{"formula": "amorphous In-Ga-Zn oxide (In:Ga:Zn = 1:1:2)", "case": "O atom (bonded to 1 In, 1 Ga and 2 Zn; 3.93 Å from the defect) at interstitial H (charge +1; as a hydroxyl; nearest metals Zn at 2.5 Å, Zn at 2.6 Å, Zn at 2.6 Å, Zn at 2.9 Å and Zn at 3.0 Å)", "xc": "HSE06 on r2SCAN geometries", "remark": "such values missed their lab check; a learned potential made the glass; includes a lasting rearrangement of the glass", "C_Q(¹⁷O) [MHz]": -2.67}
{"formula": "amorphous HfO2 sandwiched between TaN(001) electrodes with 4.8 additional O atoms/nm²", "case": "O atom (bonded to 1 Ta at 1.97 Å and 2 Hf at 2.02 to 2.32 Å; 2.1 Å into the amorphous HfO2 from the electrode's outer plane) in a stack", "xc": "r2SCAN ΔSCF", "remark": "atoms' shifts narrowly missed their lab check; one small model of the interface; the stack has a lower, rebuilt form; the oxide's binding energies are probably too high", "O 1s binding energy relative to the Fermi level, calibrated to one measured line [eV]": 530.61}
{"formula": "pristine (100) surface of TiN", "case": "(1-ethyl-1,4-cyclohexadiene)(ethylbenzene)ruthenium adsorbed on a full inhibitor layer of acetylacetone (enol) (bound by Hacac → C5H7O2* + ½ H2; 3.4 per nm²), less one molecule per cell,, 1.78 nm² supercell, gas pressure 10 Pa", "xc": "transition-state theory on optB88-vdW//r2SCAN+rVV10", "remark": "not checked against measurements; its electronic state is in doubt; with estimated vibrations", "log₁₀ of the equilibrium fractional surface coverage of the undissociated molecule at 250 °C, reactions excluded": -7.3}
{"formula": "bare Ru(0001) versus amorphous HfO2 with 6.7 OH per nm²", "case": "initial uptake of tricarbonyl(trimethylenemethane)ruthenium after the inhibitor 3-hexyne (100 Pa; a full layer wherever it stays), precursor at 10 Pa", "xc": "transition-state theory on r2SCAN+rVV10 (no better than guessing on published processes)", "remark": "this method missed its lab check on sticking probabilities; first steps on ideal surfaces, not a film's selectivity; one patch of a glass that a learned potential made; the limits are for a further step that takes 1 s or no time; this approach missed its lab check on selectivity; uptake on Ru(0001) is rough", "lower bound on the uptake rate on Ru(0001) relative to that on HfO2 at 150 °C, as log10": -12.0, "lower bound on the uptake rate on Ru(0001) relative to that on HfO2 at 250 °C, as log10": -9.6, "lower bound on the uptake rate on Ru(0001) relative to that on HfO2 at 350 °C, as log10": -8.0, "upper limit of the common logarithm of the uptake rate on Ru(0001) divided by that on HfO2, 150 °C": -10.3, "upper limit of the common logarithm of the uptake rate on Ru(0001) divided by that on HfO2, 250 °C": -6.7, "upper limit of the common logarithm of the uptake rate on Ru(0001) divided by that on HfO2, 350 °C": -5.8}
{"formula": "third transition state in the aqueous cleavage of the Si-N bond of SiF3-NHSiH3 (a cluster model of silicon nitride) by F⁻", "case": "3 further explicit waters, etchant at 1 mol/L, associative path; at this point: 2 H transfers", "xc": "ωB97M-V/SMD//B3LYP-D4", "Wiberg bond index of the Si–N bond to the leaving group": 0.52, "intrinsic atomic orbital partial charge on the central silicon atom [e]": 1.95, "IAO partial charge of the leaving nitrogen atom [e]": -1.06}
{"formula": "W", "sg": "Im-3m, cubic", "case": "N interstitial at the (112) coherent twin boundary", "xc": "PBEsol on r2SCAN geometries", "remark": "not checked against measurements; may not be converged with the cell's size", "segregation energy for the most stable site in the planar fault, with negative values meaning binding [eV]": -1.733}
{"formula": "SiH adlayer on the Si/Ti-terminated C54-TiSi2(131) surface (a < b < c)", "case": "A = 1.11 nm²", "xc": "rev-vdW-DF2", "remark": "not checked against measurements; at best metastable in rev-vdW-DF2", "ΔEf per adsorbate at 10.9 nm^-2 vs. SiH4(g) and H2(g), mean [eV]": -0.51}
{"formula": "a-Al2O3 (7.2 OH/nm²)", "case": "reaction OH* + EtOH → OEt* + H2O (EtOH = ethanol), supercell area of 1.11 nm²", "xc": "HSE06-D3(BJ)//r2SCAN+rVV10", "remark": "not checked against measurements; one patch of a glass that a learned potential made; the slab has a lower form", "energy of the adsorbed products relative to the separated reactants [eV]": -0.51, "reaction energy between isolated reactants and isolated products [eV]": -0.09, "desorption energy of the gaseous by-product [eV]": 0.42}
{"formula": "Al7BN8", "sg": "Cm, monoclinic", "case": "Mo-for-Al substitution (Mo_Al), chemically ordered alloy, 4b site, 4 N neighbors, mean bond length 1.90 Å", "xc": "HSE06", "nearest-neighbour distance dNN of Mo (neighbour: N), charge -3 [Å]": 2.12, "Mo dopant offset from the lattice site at q = -3 [Å]": 0.33}
{"formula": "amorphous Si3N4 with 4.3 NH2 and 4.3 NH per 100 Å² of surface", "case": "tricarbonyl(trimethylenemethane)ruthenium adsorbed on a full inhibitor layer of benzenethiol (bound by PhSH + NH2* → C6H5S* + NH3; 3.4 per nm²), supercell area of 1.16 nm²", "xc": "transition-state theory on HSE06-D3(BJ)//r2SCAN+rVV10", "remark": "not checked against measurements; one patch of a glass that a learned potential made; the slab has a lower form; with estimated vibrations", "log10 of the first-order rate constant for molecular desorption in s⁻¹ at 150 °C": 12.7}
{"formula": "gas-phase dissociation TaMeCl → TaMe + Cl", "xc": "ωB97M-V//ωB97X-D3(BJ)", "remark": "not checked against measurements; a ground state's spin is unsure", "bond dissociation energy at 0 K [eV]": 4.69}
{"formula": "tetragonal (P42/nmc) Hf0.5Zr0.5O2 with Ca on 3.12% of the cation sites and compensating vacancies on 1.56% of the O sites", "case": "clamped to the polar phase's (111) plane at +2% biaxial strain, in its own lowest orientation, one quasi-random Zr16Hf15CaO63 cell", "xc": "r²SCAN", "remark": "not checked against measurements; the tetragonal cell is distorted, and is tetragonal only on average", "shortest edge length of the pseudo-cubic unit cell [Å]": 5.110, "intermediate pseudocubic lattice parameter [Å]": 5.111, "pseudocubic long-axis length [Å]": 5.246}
{"formula": "amorphous In2O3", "case": "O atom (bonded to 3 In; 2.04 Å from the defect) at interstitial H (charge +1; as a hydroxyl; nearest metals In at 2.5 Å, In at 2.6 Å, In at 2.9 Å, In at 3.1 Å and In at 3.3 Å)", "xc": "LAK on r2SCAN geometries", "remark": "such values missed their lab check; a learned potential made the glass; the structure isn't a minimum in HSE06; the sign means little, as η is near 1", "C_Q(¹⁷O) [MHz]": 4.49}
{"formula": "As_W in WSi2(112) (tetragonal, Si-terminated, site depth 3.1 Å)", "case": "As moves off-site on relaxation", "xc": "rev-vdW-DF2", "remark": "this method missed its lab check on pure metals; metastable, as a structure with a displaced host atom lies lower", "substitution energy of As for W (As referenced to gas-phase AsH3 minus 3/2 H2, W to solid W) [eV]": 2.61, "segregation energy relative to the equivalent site 5.1 Å below the surface (negative if this site is favored) [eV]": -0.74}
{"formula": "wurtzite-type AlN with chromium substituted on 8.33% of the cation sites", "case": "zero stress, one Al44Cr4N48 SQS supercell, coherent switching path through the planar layered-hexagonal structure", "xc": "r2SCAN+rVV10", "remark": "an electronic state is unsure", "average anion displacement during polarization switching, measured against the cations [Å]": 1.145, "Z* of an anion averaged over its travel [e]": -2.98}
{"formula": "breaking of the Si-O bond in a cluster model of SiO2, Si(OH)2F-OSi(OH)3, on reaction with H3PO4 in the aqueous phase", "case": "3 additional explicit water molecules, 1 M etchant, associative mechanism", "xc": "LC-ωPBE-D3(BJ)/SMD//B3LYP-D4", "remark": "this method missed its lab check", "Gibbs energy change ΔG for forming the prereaction complex from the separated reactants at 25 °C [kJ/mol]": 14.4, "first transition-state free energy referenced to the reactants at infinite separation (silicon–oxygen bond formation, 25 °C) [kJ/mol]": 36.0, "Gibbs free energy of the first intermediate (adduct) relative to the separated reactants at 25 °C [kJ/mol]": 25.7, "ΔG of TS2 vs. separated reactants (H transfer, 25 °C) [kJ/mol]": 50.0, "ΔG(separated reactants → adduct Int2) at 25 °C [kJ/mol]": 47.8, "free energy of the third transition state (Si-O bond breaking) with respect to the isolated reactants at 25 °C [kJ/mol]": 55.7}